DFT results

r2SCAN gives intermetallic Mo$_2$Pd$_3$Pt$_2$ [No. 12] a N_4d(E$_F$) of Mo in states/(eV·Mo atom) of 1.01, a N_4d(E$_F$) of Pd in states/(eV·Pd atom) of 0.43 and a N_5d(E$_F$) of Pt in states/(eV·Pt atom) of 0.49. r2SCAN predicts that TlIF$_4$ [No. 15] has a m$_e$* at 15° from the (100) plane normal of 0.78 mₑ, an effective electron mass in the b direction of 1.0 mₑ and an electron effective mass in a direction tilted 15 degrees from the c axis of 2.1 mₑ.